When gaseous ReBr (name: rhenium monobromide) is calculated with ωB97M-V without VV10//ωB97X-D3(BJ) (remark: a ground state's spin is unsure), the dipole moment is 2.21 D.

We ran PBE0-D3(BJ) on gaseous CuCp(py) (py: pyridine) and found that its dipole moment is 6.78 D, its ε_HOMO is -5.01 eV, its theoretical HOMO-LUMO separation is 3.26 eV, its ZPVE is 455.8 kJ/mol, its standard molar entropy at 298 K is 457 J/(mol K) and its harmonic frequency of the strongest IR band is 776 cm⁻¹.

When gaseous SnH3(iPr) (name: trihydrido(isopropyl)tin) is calculated with ωB97M-V without VV10//ωB97X-D3(BJ), the dipole moment is 0.96 D.

When gaseous Ta(SiH3)F4 is calculated with ωB97X-D3(BJ), the dipole moment is 0.47 D.

When an isolated neutral K–I atom pair (most stable electronic state found, plus sign indicates excess positive charge on the I side) is calculated with scalar-relativistic r²SCAN, the μ(R = 2 Å) is -6.15 D, the μ(R = 2.2 Å) is -7.17 D, the μ(R = 2.4 Å) is -8.03 D and the μ(R = 2.6 Å) is -8.89 D.

When gaseous TiCp (name: (cyclopentadienyl)titanium) is calculated with ωB97M-V without VV10//ωB97X-D3(BJ) (remark: a ground state's spin is unsure), the dipole moment is 1.32 D.

We ran ωB97M-V without VV10//ωB97X-D3(BJ) on gaseous Hf(OMe)4(AsH3) (name: (arsine)tetramethoxohafnium) and found that its dipole moment is 1.42 D.

We ran PBE0-D3(BJ) on gaseous InMe2(CH2SiMe3) and found that its dipole moment is 0.31 D, its ε_HOMO is -6.78 eV, its theoretical HOMO-LUMO separation is 5.93 eV, its ZPVE is 544.0 kJ/mol, its standard molar entropy at 298 K is 539 J/(mol K) and its harmonic frequency of the strongest IR band is 869 cm⁻¹.

We ran PBE0-D3(BJ) on gaseous TaCl5(thf) (thf: tetrahydrofuran) and found that its dipole moment is 6.20 D, its ε_HOMO is -8.30 eV, its theoretical HOMO-LUMO separation is 5.18 eV, its ZPVE is 331.8 kJ/mol, its standard molar entropy at 298 K is 520 J/(mol K) and its harmonic frequency of the strongest IR band is 352 cm⁻¹.

When gaseous Hf(MeCp)(OiPr)3 is calculated with PBE0-D3(BJ), the dipole moment is 0.79 D, the ε_HOMO is -6.57 eV, the theoretical HOMO-LUMO separation is 6.34 eV, the ZPVE is 1063.8 kJ/mol, the standard molar entropy at 298 K is 716 J/(mol K) and the harmonic frequency of the strongest IR band is 1209 cm⁻¹.

We ran scalar-relativistic r²SCAN on an isolated pair of neutral Te and Bi atoms (lowest electronic state found, positive if the Bi end is positive) and found that its μ(R = 1.5 Å) is -0.49 D, its μ(R = 1.6 Å) is -0.44 D, its μ(R = 1.8 Å) is -0.21 D, its μ(R = 2 Å) is 0.22 D, its μ(R = 2.2 Å) is 0.77 D and its μ(R = 2.4 Å) is 1.34 D.

When gaseous PtF2 is calculated with PBE0-D3(BJ) (remark: spin-orbit coupling is treated only roughly), the electric dipole moment is 0.00 D, the ε_HOMO is -8.69 eV, the theoretical HOMO/LUMO gap, ΔE(H-L) is 3.47 eV, the zero-point vibrational energy is 10.5 kJ/mol and the standard molar entropy at 298 K is 264 J/(mol K).

We ran scalar-relativistic r²SCAN on an isolated neutral Te–Xe atom pair (most stable electronic state found, plus sign indicates excess positive charge on the Xe side) and found that its μ(R = 1.4 Å) is 2.59 D, its μ(R = 1.5 Å) is 2.72 D, its μ(R = 1.6 Å) is 2.85 D, its μ(R = 1.8 Å) is 3.11 D, its μ(R = 2 Å) is 3.35 D and its μ(R = 2.2 Å) is 3.51 D.

When an isolated pair of neutral Mn and Se atoms (lowest electronic state found, positive if the Se end is positive) is calculated with scalar-relativistic r²SCAN, the μ(R = 2 Å) is -4.65 D.

We ran PBE0-D3(BJ) on gaseous SnF4(SMe2) and found that its dipole moment is 7.08 D, its ε_HOMO is -8.72 eV, its theoretical HOMO-LUMO separation is 6.50 eV, its ZPVE is 225.7 kJ/mol, its standard molar entropy at 298 K is 458 J/(mol K) and its harmonic frequency of the strongest IR band is 224 cm⁻¹.

We ran scalar-relativistic r²SCAN on an isolated neutral Ne–Si atom pair (most stable electronic state found, plus sign indicates excess positive charge on the Si side) and found that its μ(R = 0.1 Å) is -0.81 D, its μ(R = 0.125 Å) is -1.42 D, its μ(R = 0.15 Å) is -1.79 D, its μ(R = 0.2 Å) is -2.33 D, its μ(R = 0.25 Å) is -2.77 D and its μ(R = 0.3 Å) is -3.11 D.

We ran scalar-relativistic r²SCAN on an isolated neutral H–V atom pair (most stable electronic state found, plus sign indicates excess positive charge on the V side) and found that its μ(R = 0.05 Å) is 0.35 D, its μ(R = 0.07 Å) is 0.47 D, its μ(R = 0.1 Å) is 0.47 D, its μ(R = 0.125 Å) is 0.39 D, its μ(R = 0.15 Å) is 0.31 D and its μ(R = 0.2 Å) is 0.09 D.

When gaseous SiH3I (from the crystal with space group P21/c, 4 formula units per primitive cell) is calculated with rev-vdW-DF2, the dipole moment is 1.12 D, the lowest normal-mode frequency (harmonic) is 346 cm⁻¹ and the mean Si-I bond length is 2.460 Å.

When gaseous GeCl2(thf) (name: dichloro(tetrahydrofuran)germanium) is calculated with ωB97M-V without VV10//ωB97X-D3(BJ), the dipole moment is 5.56 D.

We ran PBE0-D3(BJ) on gaseous [ZnCl(NEt2)]2 and found that its dipole moment is 1.02 D, its ε_HOMO is -6.97 eV, its theoretical HOMO-LUMO separation is 6.36 eV, its ZPVE is 739.9 kJ/mol, its standard molar entropy at 298 K is 627 J/(mol K) and its harmonic frequency of the strongest IR band is 2996 cm⁻¹.

When gaseous Si(OSiH3)3(OC(O)(CH3)) is calculated with ωB97X-D3(BJ), the dipole moment is 1.88 D.

We ran scalar-relativistic r²SCAN on an isolated neutral Ta–Bi atom pair (most stable electronic state found, plus sign indicates excess positive charge on the Bi side) and found that its μ(R = 1.6 Å) is -0.02 D, its μ(R = 1.8 Å) is -1.26 D, its μ(R = 2 Å) is -2.40 D, its μ(R = 2.2 Å) is -3.03 D and its μ(R = 2.4 Å) is -3.38 D.

We ran ωB97M-V without VV10//ωB97X-D3(BJ) on gaseous B(vinyl)2 (name: divinylboron) and found that its dipole moment is 0.01 D.

When an isolated neutral Ca–Mo atom pair (most stable electronic state found, plus sign indicates excess positive charge on the Mo side) is calculated with scalar-relativistic r²SCAN, the μ(R = 2 Å) is -3.68 D, the μ(R = 2.2 Å) is -2.26 D, the μ(R = 2.4 Å) is -1.99 D, the μ(R = 2.6 Å) is -0.11 D and the μ(R = 2.8 Å) is -0.28 D.

When gaseous Ru(SiH2Cl)(dmbd)Cl(CO)2 (dmbd: 2,3-dimethylbutadiene) is calculated with ωB97X-D3(BJ), the dipole moment is 7.50 D.

When gaseous Ta(NEt)(OEt)3 is calculated with PBE0-D3(BJ), the dipole moment is 1.24 D, the ε_HOMO is -6.78 eV, the theoretical HOMO-LUMO separation is 6.50 eV, the ZPVE is 739.9 kJ/mol, the standard molar entropy at 298 K is 604 J/(mol K) and the harmonic frequency of the strongest IR band is 1164 cm⁻¹.

When an isolated neutral Mo–W atom pair (most stable electronic state found, plus sign indicates excess positive charge on the W side) is calculated with scalar-relativistic r²SCAN, the μ(R = 0.35 Å) is -0.32 D, the μ(R = 0.4 Å) is -3.05 D, the μ(R = 0.45 Å) is -0.20 D, the μ(R = 0.5 Å) is -0.91 D, the μ(R = 0.6 Å) is 0.18 D and the μ(R = 0.7 Å) is -4.98 D.

We ran PBE0-D3(BJ) on gaseous SbMe3 and found that its dipole moment is 0.66 D, its ε_HOMO is -6.41 eV, its theoretical HOMO-LUMO separation is 6.23 eV, its ZPVE is 284.7 kJ/mol, its standard molar entropy at 298 K is 355 J/(mol K) and its harmonic frequency of the strongest IR band is 827 cm⁻¹.

We ran ωB97X-D3(BJ) on gaseous RuO3(OSiF(OSiH3)2)(OH) (remark: a species has a lower, rearranged form) and found that its dipole moment is 1.21 D.

When gaseous Ti(N(CH3)2)3(SiH3) is calculated with ωB97X-D3(BJ), the dipole moment is 3.65 D.

We ran PBE0-D3(BJ) on gaseous ZnCl(StBu) and found that its dipole moment is 2.66 D, its ε_HOMO is -7.01 eV, its theoretical HOMO-LUMO separation is 5.96 eV, its ZPVE is 327.4 kJ/mol, its standard molar entropy at 298 K is 416 J/(mol K) and its harmonic frequency of the strongest IR band is 3099 cm⁻¹.

We ran rev-vdW-DF2 on gaseous C9H27Ge3P (SMILES [CH3][Ge]([CH3])([CH3])[P]([Ge]([CH3])([CH3])[CH3])[Ge]([CH3])([CH3])[CH3]) (from the crystal with space group P21/c, 4 formula units per primitive cell, hypothetical packing copied from the Si analogue) and found that its dipole moment is 1.19 D, its mean Ge-P bond length is 2.337 Å and its mean Ge-C bond length is 1.971 Å.